Calculated properties

- monoclinic ZrO$_{2}$, O-site C adjacent to O-site N, charge 0, spin 1/2, on the O site with 4 Zr at a mean 2.21 Å and the O site with 3 Zr at a mean 2.09 Å, about C1 symmetry, nucleus: Zr with 5 O at 2.03 to 2.46 Å, 1 C at 2.13 Å and 1 N at 2.15 Å, 2.15 Å from the atom with the most spin: PBEsol on HSE06 geometries (remark: this charge is never the stable one; the isotropic part is numerically unsure by about 3 MHz; the isotropic part lacks core polarization) isotropic ⁹¹Zr hyperfine coupling a 9.65 MHz
- ordered Hf$_{0.5}$Zr$_{0.5}$O$_{2}$ (Pc), O-site C adjacent to Hf-site Sr, polar orthorhombic phase, Hf and Zr in alternate (001) planes, charge +1, spin 1/2, on the O site with 2 Hf and 2 Zr at a mean 2.19 Å, about C1 symmetry, nucleus: Zr with 6 O at 2.03 to 2.31 Å and 1 C at 2.28 Å, 2.28 Å from the atom with the most spin: r²SCAN on HSE06 geometries (remark: this charge is never the stable one; the isotropic part is numerically unsure by about 3 MHz; the isotropic part lacks core polarization; in a test radical the isotropic part was over 25% off the all-electron value) isotropic ⁹¹Zr hyperfine coupling a -21.4 MHz